When an In atom (bonded to 5 O at 2.10 to 2.17 Å) in In-Ga-Zn oxide (amorphous, 5:1:3 metal atomic ratio) (melt-quench model no. 2, without defects) is calculated with HSE06 on r2SCAN geometries (remark: such values missed their lab check, which had only other elements; a learned potential made the glass), the ¹¹⁵In C_Q is 293 MHz.
We ran r²SCAN on an O atom (bonded to 2 In and 1 Zn; 3.58 Å from the defect) at an O vacancy holding two H (charge 0; as two H on metals; the missing O was bonded to 2 In and 1 Zn; nearest metals In at 2.0 Å, In at 2.1 Å, Zn at 2.2 Å, Ga at 2.9 Å and Zn at 3.3 Å) in amorphous InGaZnO4 (cooled at 3 K/ps) (remark: not checked against measurements; a learned potential made the glass; with the core hole its sign may differ) and found that its initial-state ΔBE(O 1s) vs. the O mean in the defect-free film is -0.12 eV and its O 1s BE shift (initial state only, same atom, defective minus pristine) is 0.03 eV.
We ran r2SCAN+rVV10 on tetrakis(dimethylamido)hafnium adsorbed on a full inhibitor layer of HCOOH (bound by HCOOH → CHO2* + ½ H2; 7.4 per nm²), less one molecule per cell, on bare W(110) slab (lateral cell area: 1.48 nm²) (remark: not checked against measurements; a better pose may have been missed) and found that its energy of molecular adsorption, with negative values meaning bound is -0.95 eV.
When Pca2_1 ZrO2:(La,Ga) with 6.25% La and 6.25% Ga on the cation sublattice and 3.12% charge-compensating V_O on the O sublattice (fully relaxed Zr28La2Ga2O62 supercell, one special quasi-random structure) is calculated with HSE06 (remark: not checked against measurements; the polar phase is strongly distorted), the calculated bandgap (counting any defect levels) is 5.17 eV.
When a Zn atom (neighbours O at 1.94, 1.96 and 2.10 Å; H at 1.57 Å; nearest metal Zn at 2.82 Å; 1.57 Å from the defect) at an O vacancy holding one H (charge -1; as H on metal; the missing O was bonded to 1 In and 3 Zn; nearest metals In at 1.4 Å, Zn at 1.8 Å, Zn at 2.1 Å, Zn at 2.7 Å and Zn at 3.3 Å) in amorphous indium zinc oxide with an atomic In:Zn ratio of 1:3 is calculated with r2SCAN ΔSCF (remark: not checked against measurements; a learned potential made the glass; it may ionize in a larger cell; metals trap two of the electrons, and in HSE06 such forms are almost never as stable as charge +1; without the cell's charged background, about 0.2 eV higher per unit of positive charge), the core-electron binding energy shift ΔCEBE of Zn 2p from the Zn mean in the defect-free film is -0.07 eV.
When the homogeneous gas reaction in which CuCl and Si2H6 swap ligands to yield CuH and SiH3SiH2Cl is calculated with transition-state theory with Eckart tunneling on ωB97M-V//ωB97X-D3(BJ) (remark: not checked against measurements), the log₁₀ reaction probability per collision (100 °C, high-pressure limit) is -6.0, the log₁₀ reaction probability per collision (200 °C, high-pressure limit) is -5.5, the log₁₀ reaction probability per collision (300 °C, high-pressure limit) is -5.2 and the log₁₀ reaction probability per collision (400 °C, high-pressure limit) is -4.9.
We ran transition-state theory on HSE06-D3(BJ)//r2SCAN+rVV10 on the reaction Ga(CH3)3(g) + H* → Ga(CH3)2* + CH4(g) (exchange with a surface group; the molecule's C atom bonds to the surface group's H atom, and the rest of the molecule stays on the surface) at a surface N atom on H-covered GaN(000-1) (H on three top atoms in four, 1.05 nm² cell) (remark: not checked against measurements) and found that its log10 of the gas-surface reaction rate in s⁻¹ per free site at a reactant gas pressure of 1 Torr and 700 °C is 2.0, its log10 of the gas-surface reaction rate in s⁻¹ per free site at a reactant gas pressure of 1 Torr and 900 °C is 1.7, its log10 of the gas-surface reaction rate in s⁻¹ per free site at a reactant gas pressure of 1 Torr and 1100 °C is 1.6, its base-10 logarithm of the rate constant (s⁻¹) at 700 °C, with the adsorbed state as the initial state is 6.5, its base-10 logarithm of the rate constant (s⁻¹) at 900 °C, with the adsorbed state as the initial state is 7.8 and its base-10 logarithm of the rate constant (s⁻¹) at 1100 °C, with the adsorbed state as the initial state is 8.7.
When Si lattice sites left vacant at random in Cr3Si [Pm-3n, cubic] (Si-site fraction 25%, overall site fraction 6.2/100) is calculated with r2SCAN on PBEsol geometries, the density of states at the Fermi level is 0.61 states/(eV atom).
When the gas-phase dissociative ionization e⁻ + PMe2(SMe) → PMe2 + SMe⁺ + 2 e⁻ is calculated with ωB97M-V//ωB97X-D3(BJ) (remark: not checked against measurements), the 0 K thermochemical threshold energy is 12.07 eV.
When the reaction CF3COOH → O2CCF3* + H* on amorphous HfO2 surface bearing 6.7 OH groups per nm² (lateral cell area: 1.19 nm²) is calculated with r2SCAN+rVV10 (remark: one patch of a glass that a learned potential made; other bonds change too), the interatomic distance across the newly formed H–O bond in the relaxed product is 0.97 Å and the interatomic distance across the newly formed O–Hf bond in the relaxed product is 2.30 Å.
When a single adatom of Mo on Co(0001) with one quarter of its top-layer sites taken by Sn is calculated with RPBE (remark: not checked against measurements; the adatom is metastable, as it's lower once it enters or rearranges the surface; the added element's arrangement is assumed), the hopping barrier along the easiest diffusion direction is 0.784 eV and the exchange diffusion barrier with a surface atom is 1.285 eV.
We ran r2SCAN+rVV10 on tetrakis(dimethylamido)hafnium adsorbed on a full inhibitor layer of 3-hexyne (bound by hexyne → C6H9* + H*; 2.6 per nm²) on bare C54 TiSi2(001) surface (lateral cell area: 1.57 nm²) (remark: not checked against measurements; the slab has a lower form) and found that its energy of molecular adsorption, with negative values meaning bound is -0.68 eV.
We ran r2SCAN+rVV10 on the RP-type layered perovskite Ca3Hf2O7 ((001) film at -2% biaxial strain, space group Cmc21) (remark: not checked against measurements) and found that its ΔE_strain relative to the unstrained structure is 150.0 meV per formula unit and its mean in-plane stress (positive for tension) is -6.1 GPa.
When the gas-phase reaction ScCp2(NiPr2) → ScCp2 + NiPr2 is calculated with r2SCAN-D4//PBE0-D3(BJ) (remark: not checked against measurements), the BDE_298 is 280.9 kJ/mol.
When a Ga atom (bonded to 4 O at 1.81 to 1.88 Å) (the lower in coupling of 2 such) in amorphous In-Ga oxide (In:Ga = 2:1) (defect-free, quenched sample 1) is calculated with HSE06 on r2SCAN geometries (remark: such values missed their lab check; a learned potential made the glass), the C_Q(⁷¹Ga) is 17.4 MHz.
When As on a lattice site paired with interstitial N in diamond cubic Si [Fd-3m, cubic] (charge +1, spin 1/2, about C1 symmetry, nucleus: Si with 1 N at 1.74 Å, 2 Si at 2.33 to 2.46 Å and 1 As at 2.40 Å, 2.98 Å from the atom with the most spin) is calculated with HSE06 (remark: this charge is never the stable one; the isotropic part lacks core polarization), the weakest principal silicon-29 hyperfine coupling is -76.5 MHz, the intermediate-magnitude principal value of the ²⁹Si hyperfine tensor is -77.3 MHz and the largest-magnitude principal component of A(²⁹Si) is -80.4 MHz.
When the gas-phase dissociation CoF(NH2) → CoF + NH2 is calculated with PBE0-D3(BJ)//ωB97X-D3(BJ) (remark: not checked against measurements; a ground state's spin is unsure), the BDE(0 K) is 3.53 eV.
We ran ωB97X-D3(BJ) on gaseous FeH(CO)3⁻ (triplet, anion of: tricarbonylhydridoiron) (remark: a ground state's spin is unsure) and found that its Fe–H interatomic distance is 1.653 Å, its Fe–C distance (center to ligand) is 1.817 Å, its C–Fe–C angle is 99 degrees and its C-Fe-H bond angle is 119 degrees.
When the gas-phase silylation MoI4 + SiH4 → Mo(SiH3)I3 + HI is calculated with ωB97M-V//ωB97X-D3(BJ) (remark: not checked against measurements), the enthalpy of reaction at 298 K is 91.5 kJ/mol, the ΔG of reaction at 100 °C and 1 bar is 83.5 kJ/mol, the ΔG of reaction at 200 °C and 1 bar is 80.9 kJ/mol, the ΔG of reaction at 300 °C and 1 bar is 78.2 kJ/mol and the ΔG of reaction at 400 °C and 1 bar is 75.2 kJ/mol.
We ran ωB97M-V//ωB97X-D3(BJ) on the reaction SnF4(OH2)(g) + e⁻ → SnF4⁻(g) + H2O(g) (remark: not checked against measurements) and found that its 0 K thermochemical threshold energy is -1.76 eV.
When the gas-phase dissociation TaO(OMe)2⁻ → Ta(OMe)2 + O⁻ is calculated with ωB97M-V//ωB97X-D3(BJ) (remark: not checked against measurements; a ground state's spin is unsure), the ΔE_diss(0 K) is 7.08 eV.
When the reaction MoCl5 → MoCl4* + Cl* at a full inhibitor layer of aniline (bound by aniline → C6H6N* + H*; 2.7 per nm²), less one molecule per cell, on bare NiSi(010) surface, indexed in Pnma with b as the shortest axis (1.13 nm² supercell, gas pressure 10 Pa) is calculated with transition-state theory on optB88-vdW//r2SCAN+rVV10 (remark: not checked against measurements; an upper limit; the slab has a lower form; with estimated vibrations), the log10 of the reactive sticking coefficient at 400 °C is 0.0.
When the etch step HBr(g) → Br (on 1 Ir) + H (on 1 O) (HBr splitting its H-Br bond, starting over Ir and O) on Ir(111), with a quarter layer of O in fcc hollows (2×2) (1.02 nm² cell) is calculated with r2SCAN+rVV10, the zero-point energy contribution to the adsorption energy prior to reaction is 0.03 eV and the difference in zero-point vibrational energy between the product and the separated reactants is 0.14 eV.
We ran r²SCAN on an O atom (bonded to 3 In; to 3 In and 1 Zn without the defect; 2.29 Å from the defect) at an O vacancy holding two H (charge +2; as one H on metal and a hydroxyl; the missing O was bonded to 2 In and 1 Ga; nearest metals Ga at 1.8 Å, In at 2.2 Å, In at 2.4 Å, Ga at 3.4 Å and Zn at 3.5 Å) in In-Ga-Zn oxide (amorphous, 3:1:2 metal atomic ratio) (remark: not checked against measurements; a learned potential made the glass; without the cell's charged background, about 0.2 eV higher per unit of positive charge; with the core hole its sign may differ) and found that its initial-state ΔBE(O 1s) vs. the O mean in the defect-free film is 0.05 eV and its O 1s BE shift (initial state only, same atom, defective minus pristine) is 0.56 eV.
When a Sb substitutional on Pb in O6Pb2TiZr [R3m, rhombohedral] (lattice site of multiplicity 3 and Wyckoff letter a, bonded to 9 O, bond lengths averaging 2.77 Å) is calculated with DD-RSH-CAM (remark: this charge state isn't settled), the nearest-neighbour Sb–O distance, charge state +3 is 1.93 Å, the off-centre displacement of the Sb atom at charge +3 is 0.64 Å, the nearest-neighbour Sb–O distance, charge state +1 is 1.99 Å, the off-centre displacement of the Sb atom at charge +1 is 0.38 Å, the nearest-neighbour Sb–O distance, charge state 0 is 1.99 Å and the off-centre displacement of the Sb atom at charge 0 is 0.35 Å.
We ran PBE0-D3(BJ)//ωB97X-D3(BJ) on gaseous WCpH (name: (cyclopentadienyl)hydridotungsten) (remark: not checked against measurements) and found that its vertical ionization potential is 6.42 eV, its IE_ad is 6.26 eV, its vertical electron affinity EA_v is 0.64 eV, its EA (adiabatic) is 0.68 eV and its VDE of the anion is 0.67 eV.
When the reaction CH3C(O)NC* → CH2C(O)NC* + H* on Ni(111) is calculated with harmonic transition-state theory on rev-vdW-DF2 (remark: this method missed its lab check on barriers), the log10 k_fwd (s⁻¹) at 200 °C is -0.7, the log10 k_fwd (s⁻¹) at 300 °C is 1.5, the log10 k_fwd (s⁻¹) at 400 °C is 3.1 and the log10 kb (s⁻¹ per site, unit coverages) at 300 °C is 7.7.
We ran PBEsol on wurtzite-type AlN with antimony substituted on 4.17% of the cation sites (fully relaxed Al46Sb2N48 supercell, one special quasi-random structure) and found that its basal-plane static dielectric constant at fixed strain is 9.09 and its ε33^S (static) is 12.43.
When the O self-interstitial paired with the O self-interstitial in alpha-quartz O2Si [P3_221, trigonal] (-1 charge state, S = 1/2, symmetry close to C1) is calculated with DD-PBE0 on HSE06 geometries, the N↑ − N↓ summed over all O atoms is 1.00 electrons and the N↑ − N↓ summed over all Si atoms is 0.00 electrons.
When the coincidence interface of Si-terminated CoSi2(111) with Ta-terminated WC-type TaN(0001) (matched at 7:12 surface cells, rotated by 10.9°, TaN strained by -2.2% and -2.2%) is calculated with RPBE (remark: the same calculation in r2SCAN missed its lab check; an idealized interface), the W_adh is 3.29 J/m².
When a F substitutional on Al in AlRu [Pm-3m, cubic] is calculated with r²SCAN, the point-defect relaxation volume from a 216-site supercell calculation is -0.9 Å^3, the minimum interatomic distance between the defect atom and Ru is 2.23 Å, the F defect-atom offset from the site center, Δr is 0.59 Å and the Q_Bader(F), defect atom is -0.68 e.
We ran HSE06 + transition-state theory with a kT/h prefactor on oxygen vacancy near the a-SiO2/a-InGaZnO4 interface (model 2) (1.8 Å into the amorphous SiO2 from interface 1, total charge 0, reaction: Si-Si + H2O → Si-OH + H-Si) (remark: one path at one site in one model; the bonds that change differ from those named; may include a change elsewhere in the stack; more than one step, with one saddle converged; not checked against measurements) and found that its log10 of the ZPE-corrected forward rate constant in s⁻¹ at 125 °C is 7.2, its log10 of the ZPE-corrected forward rate constant in s⁻¹ at 400 °C is 9.8, its zero-point-corrected log10 of the reverse reaction rate in s⁻¹ at 125 °C is -21.2 and its zero-point-corrected log10 of the reverse reaction rate in s⁻¹ at 400 °C is -7.0.